When Zr (hcp, P63/mmc) is measured, the density is 6.53 g/cm³ (293 K). At the PBEsol level, Zr in P63/mmc shows a density ρ of 6.75 g/cm^3, a ΔE vs. competing phases of 56 meV/atom and a DOS at E_F of 1.66 per eV per atom.
According to HSE06, as a correction to r2SCAN, the (10-1) surface of ThHf2O6 in C2/m (against: GaN) has an ionisation potential at the HSE06 level of 7.68 eV and an E_vac − E_C (HSE06) of 1.01 eV.
According to r2SCAN, CsAlS2 in C2/c has a volume per atom of 31.3 Å³/atom.
According to r2SCAN+rVV10, VMoAs22Te12Se24 in P1 has a volume per atom of 25.9 Å³/atom.
At the r2SCAN+rVV10 level, the (110) surface of Mg2PdO4 in P4122 shows an ionization energy of 5.76 eV.
At the r2SCAN level, HfFe in Pm-3m shows a volume per atom of 15.4 Å³/atom.
At the r2SCAN level, Ba7CuAl17Se32 in P1 shows a shear modulus G of 18 GPa and a Young's modulus (Y) of 45 GPa.
At the r2SCAN level, Ag2Te3O8 in P-1 shows a shear modulus G of 30 GPa and a Young's modulus (Y) of 74 GPa.
According to r2SCAN, CrW5O18 in P21 has a Wulff-shape surface energy Σγ_hkl A_hkl/ΣA_hkl of 0.50 J/m^2, a Wulff area ratio A_{hkl}/A_total for the dominant form of 59 % and an equilibrium crystal shape (ECS) elongation of 1.02.
According to r2SCAN, Zr32CuC31 in Pm-3m (no spin) has a density ρ of 6.58 g/cm^3, a cohesive energy of 7.54 eV atom⁻¹ and a DOS at E_F of 0.191 per eV per atom.
In the lab, MoTe2 (P63/mmc) shows a density of 7.7 g/cm³ (hexagonal, 298 K) and a cohesive energy of 4.05 eV per atom (heats of formation). At the r2SCAN+rVV10 level, 2H-MoTe2 in P63/mmc shows a density ρ of 7.54 g/cm^3, a ΔE vs. competing phases of -78 meV/atom and a cohesive energy of 3.94 eV atom⁻¹.
At the r2SCAN level, La4SnSb2 in I-42d shows a computed band gap of 0.00 eV.
At the an optimally tuned hybrid (PBE-based) level, CdSc2S4 in Fd-3m shows a tuned SR EXX fraction of 31.1 % and a Wannier function spread (tuning orbital) of 2.18 Å².
According to r2SCAN+rVV10, Ba2Mg2CuP3 in P63/mmc has a formation energy from the elements of -1.04 eV atom⁻¹.
At the r2SCAN+U level, Gd7Cu16ZnO32 in P1 (remark: the magnetic order is undecided) shows a magnetic polarization J of 0.11 T.
At the r2SCAN+rVV10 level, Zn3BeSe4 in P-4m2 shows a net magnetization of 0.00 μ_B/atom.